First-principles data

At the RPBE level, NH2 on Mo(110) precovered with 0.5 ML O in threefold hollow sites, (2×1) cell (molecular adsorbate, areal density 0.89 nm⁻²) shows a shortest adsorbate–surface N–Mo distance of 2.19 Å. At the rev-vdW-DF2 level, BuNH2 adsorbed on bare β-Mo2N(001) (molecular adsorbate, areal density 0.69 nm⁻²) (remark: the surface is metastable, as it has a lower form) shows a shortest adsorbate–surface N–Mo distance of 2.28 Å.